Simulation summary

When orthorhombic bismuth orthoborate (BiBO$_{3}$) in Pna2$_{1}$, no. 33 is calculated with r²SCAN shifted to the HSE06 gap, the refractive index at long wavelengths is 2.08, the electronic permittivity is 4.34, the refractive index at 589 nm is 2.14, the birefringence at long wavelengths is 0.076, the birefringence at 589 nm is 0.090 and the Abbe number is 26. When rhombohedral K$_{4}$La$_{3}$CeS$_{8}$ in R$\bar{3}$m, no. 166 is calculated with r²SCAN+rVV10 shifted to the HSE06 gap, the refractive index at long wavelengths is 1.99, the electronic permittivity is 3.95, the refractive index at 589 nm is 2.04, the birefringence at long wavelengths is 0.095, the birefringence at 589 nm is 0.107 and the Abbe number is 27. We ran r²SCAN shifted to the HSE06 gap on trigonal Fr$_{3}$Y(AsO$_{4}$)$_{2}$ in P$\bar{3}$m1, no. 164 and found that its refractive index at long wavelengths is 1.75, its electronic permittivity is 3.05, its refractive index at 589 nm is 1.77, its birefringence at long wavelengths is 0.021, its birefringence at 589 nm is 0.022 and its Abbe number is 53. We ran r²SCAN+rVV10 shifted to the HSE06 gap on trigonal WMoSe$_{3}$S in P3m1, no. 156 and found that its refractive index at long wavelengths is 3.55, its electronic permittivity is 12.6, its refractive index at 589 nm is 4.47, its birefringence at long wavelengths is 0.746, its birefringence at 589 nm is 1.558 and its onset of direct absorption at 1 per μm is 1.69 eV. When Gd2NpN4 in Pbam is calculated with r²SCAN shifted to the HSE06 gap, the refractive index at long wavelengths is 2.75, the electronic permittivity is 7.59, the refractive index at 589 nm is 2.93, the birefringence at long wavelengths is 0.054, the birefringence at 589 nm is 0.047 and the onset of direct absorption at 1 per μm is 3.01 eV. When tetragonal FrF$_{2}$ in I4/mmm, no. 139 is calculated with r²SCAN shifted to the HSE06 gap, the refractive index at long wavelengths is 1.61, the electronic permittivity is 2.61, the refractive index at 589 nm is 1.65, the birefringence at long wavelengths is 0.396, the birefringence at 589 nm is 0.477 and the onset of direct absorption at 1 per μm is 4.24 eV. When tetragonal RaLa$_{2}$CoS$_{5}$ in I4/mcm, no. 140 is calculated with r²SCAN shifted to the HSE06 gap, the refractive index at long wavelengths is 2.45, the electronic permittivity is 6.02, the refractive index at 589 nm is 2.62, the birefringence at long wavelengths is 0.035, the birefringence at 589 nm is 0.080 and the onset of direct absorption at 1 per μm is 2.68 eV. When orthorhombic Li$_{5}$BS$_{4}$ in Pmmn, no. 59 is calculated with r²SCAN shifted to the HSE06 gap, the refractive index at long wavelengths is 2.01, the electronic permittivity is 4.04, the refractive index at 589 nm is 2.07, the birefringence at long wavelengths is 0.055, the birefringence at 589 nm is 0.065 and the Abbe number is 26. When orthorhombic CaTcO$_{3}$ in Pnma, no. 62 is calculated with r²SCAN shifted to the HSE06 gap, the refractive index at long wavelengths is 2.49, the electronic permittivity is 6.18, the refractive index at 589 nm is 2.70, the birefringence at long wavelengths is 0.046, the birefringence at 589 nm is 0.067 and the onset of direct absorption at 1 per μm is 2.78 eV. We ran r²SCAN+rVV10 shifted to the HSE06 gap on triclinic Mn$_{2}$IrS$_{6}$ in P$\bar{1}$, no. 2 and found that its refractive index at long wavelengths is 3.84, its electronic permittivity is 14.7, its refractive index at 589 nm is 4.02, its birefringence at long wavelengths is 1.185, its birefringence at 589 nm is 1.093 and its onset of direct absorption at 1 per μm is 0.72 eV. We ran r²SCAN shifted to the HSE06 gap on orthorhombic LiBi$_{3}$O$_{4}$Br$_{2}$ in Amm2, no. 38 and found that its refractive index at long wavelengths is 2.25, its electronic permittivity is 5.05, its refractive index at 589 nm is 2.34, its birefringence at long wavelengths is 0.120, its birefringence at 589 nm is 0.137 and its Abbe number is 19. We ran r²SCAN+U+rVV10 shifted to the HSE06 gap on Fr2NaVCl6 in Fm-3m and found that its refractive index at long wavelengths is 1.76, its electronic permittivity is 3.11, its refractive index at 589 nm is 1.80, its Abbe number is 30, its onset of direct absorption at 1 per μm is 3.11 eV and its computed onset above band gap is 0.12 eV. We ran r²SCAN+rVV10 shifted to the HSE06 gap on monoclinic C$_{5}$H$_{5}$N$_{3}$OS in P2$_{1}$/c, no. 14 and found that its refractive index at long wavelengths is 1.78, its electronic permittivity is 3.16, its refractive index at 589 nm is 1.82, its birefringence at long wavelengths is 0.411, its birefringence at 589 nm is 0.455 and its Abbe number is 25. We ran r²SCAN+U shifted to the HSE06 gap on orthorhombic MnSbO$_{2}$(PO$_{4}$) in Pbcn, no. 60 and found that its refractive index at long wavelengths is 1.86, its electronic permittivity is 3.47, its refractive index at 589 nm is 1.89, its birefringence at long wavelengths is 0.010, its birefringence at 589 nm is 0.011 and its Abbe number is 41. We ran r²SCAN+rVV10 shifted to the HSE06 gap on orthorhombic CsAu$_{2}$As in Cmcm, no. 63 and found that its refractive index at long wavelengths is 2.78, its electronic permittivity is 7.74, its refractive index at 589 nm is 3.30, its birefringence at long wavelengths is 0.794, its birefringence at 589 nm is 1.539 and its onset of direct absorption at 1 per μm is 1.67 eV. We ran r²SCAN+U shifted to the HSE06 gap on Ba4Ag2Mn2O2(AsO3)(AsO4)3 in P1 and found that its refractive index at long wavelengths is 1.90, its electronic permittivity is 3.62, its refractive index at 589 nm is 1.95, its birefringence at long wavelengths is 0.065, its birefringence at 589 nm is 0.090 and its onset of direct absorption at 1 per μm is 2.79 eV. We ran r²SCAN shifted to the HSE06 gap on monoclinic CaBiO$_{2}$Br in P2$_{1}$/m, no. 11 and found that its refractive index at long wavelengths is 2.01, its electronic permittivity is 4.02, its refractive index at 589 nm is 2.06, its birefringence at long wavelengths is 0.098, its birefringence at 589 nm is 0.109 and its Abbe number is 25. When triclinic Ba$_{2}$MgFe$_{2}$B$_{2}$P$_{4}$O$_{18}$ in P1, no. 1 is calculated with r²SCAN+U shifted to the HSE06 gap, the refractive index at long wavelengths is 1.69, the electronic permittivity is 2.85, the refractive index at 589 nm is 1.70, the birefringence at long wavelengths is 0.018, the birefringence at 589 nm is 0.019 and the Abbe number is 65. When orthorhombic LaCuO$_{3}$ in Pbcm, no. 57 is calculated with r²SCAN shifted to the HSE06 gap, the refractive index at long wavelengths is 2.32, the electronic permittivity is 5.40, the refractive index at 589 nm is 2.55, the birefringence at long wavelengths is 0.424, the birefringence at 589 nm is 0.609 and the onset of direct absorption at 1 per μm is 2.67 eV. When Cs5AuI4 in I4/m is calculated with r²SCAN+rVV10 shifted to the HSE06 gap, the refractive index at long wavelengths is 1.78, the electronic permittivity is 3.16, the refractive index at 589 nm is 1.84, the birefringence at long wavelengths is 0.001, the birefringence at 589 nm is 0.004 and the Abbe number is 17. We ran r²SCAN shifted to the HSE06 gap on LiEu3SiO4Cl3 in Pmna and found that its refractive index at long wavelengths is 1.80, its electronic permittivity is 3.24, its refractive index at 589 nm is 1.85, its birefringence at long wavelengths is 0.021, its birefringence at 589 nm is 0.026 and its Abbe number is 18. We ran r²SCAN shifted to the HSE06 gap on orthorhombic LaTaRh$_{2}$Sb$_{2}$ in Pmn2$_{1}$, no. 31 and found that its refractive index at long wavelengths is 4.12, its electronic permittivity is 17.0, its refractive index at 589 nm is 4.83, its birefringence at long wavelengths is 0.121, its birefringence at 589 nm is 0.391 and its onset of direct absorption at 1 per μm is 1.24 eV. We ran r²SCAN shifted to the HSE06 gap on monoclinic magnesium dimolybdate (MgMo$_{2}$O$_{7}$) in P2$_{1}$/c, no. 14 (remark: the DFT code lacked the memory to interpolate this spectrum, and summed it over its coarse mesh of k-points alone, so its values can be far off) and found that its refractive index at long wavelengths is 1.90, its electronic permittivity is 3.61, its refractive index at 589 nm is 1.95, its birefringence at long wavelengths is 0.089, its birefringence at 589 nm is 0.092 and its Abbe number is 27. When Na3MoO3F3 in R3 is calculated with r²SCAN shifted to the HSE06 gap, the refractive index at long wavelengths is 1.69, the electronic permittivity is 2.84, the refractive index at 589 nm is 1.72, the birefringence at long wavelengths is 0.182, the birefringence at 589 nm is 0.203 and the Abbe number is 31. When Ag2CrO4 in Fd-3m is calculated with r²SCAN shifted to the HSE06 gap, the refractive index at long wavelengths is 2.53, the electronic permittivity is 6.40, the refractive index at 589 nm is 2.82, the onset of direct absorption at 1 per μm is 2.50 eV, the computed onset above band gap is 0.00 eV and the onset of direct absorption at 10 per μm is 2.63 eV. We ran r²SCAN shifted to the HSE06 gap on orthorhombic Mg$_{2}$AlO$_{2}$(BO$_{3}$) in Pbam, no. 55 and found that its refractive index at long wavelengths is 1.67, its electronic permittivity is 2.79, its refractive index at 589 nm is 1.68, its birefringence at long wavelengths is 0.029, its birefringence at 589 nm is 0.030 and its Abbe number is 80. We ran r²SCAN+rVV10 shifted to the HSE06 gap on KCaIBr2 in Cmcm and found that its refractive index at long wavelengths is 1.80, its electronic permittivity is 3.23, its refractive index at 589 nm is 1.83, its birefringence at long wavelengths is 0.029, its birefringence at 589 nm is 0.034 and its Abbe number is 31. We ran r²SCAN+rVV10 shifted to the HSE06 gap on triclinic C$_{20}$H$_{11}$N$_{3}$ in P$\bar{1}$, no. 2 and found that its refractive index at long wavelengths is 2.19, its electronic permittivity is 4.79, its refractive index at 589 nm is 3.20, its birefringence at long wavelengths is 1.186, its birefringence at 589 nm is 3.047 and its onset of direct absorption at 1 per μm is 2.03 eV. We ran r²SCAN shifted to the HSE06 gap on cubic Ba$_{6}$PoO$_{8}$ in Fm$\bar{3}$m, no. 225 and found that its refractive index at long wavelengths is 2.01, its electronic permittivity is 4.05, its refractive index at 589 nm is 2.09, its Abbe number is 17, its onset of direct absorption at 1 per μm is 3.84 eV and its computed onset above band gap is 0.61 eV. We ran r²SCAN+U shifted to the HSE06 gap on monoclinic CrTa$_{2}$O$_{6}$ in C2/m, no. 12 and found that its refractive index at long wavelengths is 2.09, its electronic permittivity is 4.36, its refractive index at 589 nm is 2.16, its birefringence at long wavelengths is 0.222, its birefringence at 589 nm is 0.293 and its Abbe number is 16. When monoclinic CePaV$_{2}$O$_{8}$ in C2, no. 5 is calculated with r²SCAN+U shifted to the HSE06 gap, the refractive index at long wavelengths is 2.61, the electronic permittivity is 6.81, the refractive index at 589 nm is 2.44, the birefringence at long wavelengths is 0.133, the birefringence at 589 nm is 0.732 and the onset of direct absorption at 1 per μm is 1.52 eV. When trigonal RbHgCrF$_{6}$ in P312, no. 149 is calculated with r²SCAN+U shifted to the HSE06 gap, the refractive index at long wavelengths is 1.50, the electronic permittivity is 2.24, the refractive index at 589 nm is 1.51, the birefringence at long wavelengths is 0.052, the birefringence at 589 nm is 0.059 and the Abbe number is 44.